formula, symmetry, functional, result, observed
ordered Rb0.5K0.5O3, C2/m, r2SCAN shifted to the HSE06 gap, refractive index at 589 nm (along c) 0.32; refractive index at 589 nm (along b) 0.82; refractive index at 589 nm (perpendicular to the bc plane) 2.99, -
K2B2Se7, C2/c, r2SCAN+rVV10 shifted to the HSE06 gap, refractive index at 589 nm (along b) 2.23; refractive index at 589 nm (at 16° from c) 2.29; refractive index at 589 nm (at 47° from a) 2.80, -
FePO4, P6422, r2SCAN+U, Curie Weiss temperature -131 K, "FePO4 (trigonal, P3121): Curie-Weiss temperature -60 K"
FrHCl2, Immm, r2SCAN+rVV10, electron effective mass 0.44 electron masses, -
Sc4PdCu2In, R-3m, DFT-r2SCAN, interband ε2 (3 eV) 8.8; interband ε2 (5 eV) 10, -
SrAu5Zn, I-4m2, DFT-r2SCAN, states at Fermi level with spin-orbit coupling 0.33 per eV per atom, -
LaY2Mg3Ir2Pd, Amm2, DFT-r2SCAN, "electrons per atom (filled shells, La 5d) 2.5; band centre from the Fermi level (filled shells, La 5d) -2.51 eV; electrons per atom (filled shells, La 4f) 0.2; band centre from the Fermi level (filled shells, La 4f) -1.84 eV; electrons per atom (filled shells, Y 4d) 2.1; band centre from the Fermi level (filled shells, Y 4d) -2.41 eV", -
V2W2Cr, C2/m, DFT-r2SCAN, colour CIELAB (L*) 81; colour CIELAB (a*) -1; colour CIELAB (b*) 2; colour CIELAB (C*) 2, -
MgCoP2O7, P-1, r2SCAN+U, shear modulus 59.5 GPa; Young's modulus 153 GPa; Poisson ratio 0.28; density 3.57 g/cm³; hydrostatic bulk modulus 112 GPa; universal anisotropy index 0.86, -
C6H24N4O8, P-1, r2SCAN+rVV10 shifted to the HSE06 gap, refractive index at long wavelengths 1.55; electronic permittivity 2.40; refractive index at 589 nm 1.56; birefringence at long wavelengths 0.034; birefringence at 589 nm 0.035; Abbe number 76, -
CaScNpO6, P-31c, DFT-r2SCAN, nearest neighbours (Np–O) 2.01 Å; nearest neighbours (Sc–O) 2.10 Å; nearest neighbours (Ca–O) 2.41 Å, -
Ca2AgSn, P4/mmm, DFT-r2SCAN, states at Fermi level with spin-orbit coupling 0.38 per eV per atom, -
Sm2Mo4O15, P-1, DFT-r2SCAN, elastic constant (C24) 2.1 GPa; elastic constant (C25) -0.3 GPa; elastic constant (C26) -8.0 GPa; elastic constant (C34) 1.8 GPa; elastic constant (C35) -3.1 GPa; elastic constant (C36) -1.2 GPa, -
Zr4GeP, P4/mcc, DFT-r2SCAN, nearest neighbours (Ge–Ge) 2.70 Å; nearest neighbours (P–P) 2.70 Å; nearest neighbours (Zr–P) 2.77 Å, -
Ba2Sc3Sn4, P2_1/c, DFT-r2SCAN, nearest neighbours (Sc–Sn) 2.98 Å; nearest neighbours (Sn–Sn) 2.98 Å; nearest neighbours (Ba–Sn) 3.42 Å, -
K4Ge(P2S6)2, C2/c, r2SCAN+rVV10, nearest neighbours (P–S) 1.96 Å; nearest neighbours (Ge–S) 2.22 Å; nearest neighbours (K–S) 3.15 Å, -